Computed values

Task: estimate the DFT-r2SCAN result for a (001) film of CsF2 (about 11 Å thick, with Cl for the outermost F).
Answer: calculated band gap 0.0 eV

Q: What does HISS give for Ga3AlCa4As4O4 (#8)?
A: The calculated band gap is 2.7 eV.

Q: What does HISS give for Ti4MgO8(001) (#216) (t_film = 4.2 Å) (remark: doubtful)?
A: The calculated band gap is 0.3 eV.

Q: What does r2SCAN+D3(BJ) give for GaIn3TeSe3 (#6)?
A: The calculated band gap is 0.9 eV.

Task: estimate the DFT-HSE06 result for Sb4Te4SeS3 (#1) (remark: doubtful: this method may have relaxed the cell to another structure than the given one).
Answer: calculated band gap 1.3 eV

Task: estimate the DFT-HSE06 result for PtIr (#129).
Answer: calculated band gap 0.0 eV

Q: What does DFT-HSE06 give for TlOsO3(10-11) (#148) (t_film = 9.0 Å)?
A: The calculated band gap is 0.7 eV.

Q: What does r2SCAN+SOC give for Cu2AuSiS4(100) (#121) (t_film = 13.4 Å)?
A: The calculated band gap is 0.0 eV.